At the DFT-r2SCAN level, C solute at the bcc Mo Σ13 (510)[001] STGB (1.32 solute atoms per nm²) (remark: this method missed its lab check) shows a lowest segregation energy E<sub>seg</sub>,min with respect to the most stable solute site in bulk Mo (negative if bound) of -2.65 eV.